| crystal | symmetry | theory | remark | E$_{mix}$ (ref. In$_{3}$GaTe$_{2}$Se$_{2}$ and Al$_{3}$GaTe$_{2}$Se$_{2}$, both C2) [meV/atom] |
|---|---|---|---|---|
| AlIn$_{2}$GaTe$_{2}$Se$_{2}$ | C2, #5 | r2SCAN | doubtful: it includes the strain energy of another functional's geometry | 66.45 |